DFT results

* Ag1 O4 P1 Zn1 in I4̄, substitutional antimony on the phosphorus site (Sb_P), 1 of 5 replaced: DFT-PBEsol substitution energy 4.93 eV